Crystal	Space group	Method	ε″ (interband, 3 eV)	ε″ (interband, 5 eV)
AuCaGe	Imm2	r2SCAN	18	6.2
La5Ru2Pt	I4/mcm	r2SCAN	15	7.3